First-principles data

Within r2SCAN+U, Ba4CrLaO15Ti4 (Cmmm, #65) is found to have a magnetization M of 0.00 μB/atom.
CuF7Rb4 (C2/m, #12) was studied in DFT (r2SCAN), where its magnetization M equals 0.00 μB/atom.